{"formula": "amorphous InGaZnO_x (In/Ga/Zn molar ratio 1/3/6)", "case": "O atom (bonded to 1 In and 2 Zn at 1.95 to 2.06 Å), non-defective cell, melt-quench realization 3", "xc": "r2SCAN with semicore states", "remark": "such values missed their lab check; a learned potential made the glass", "quadrupole coupling C_Q of ¹⁷O [MHz]": 3.36}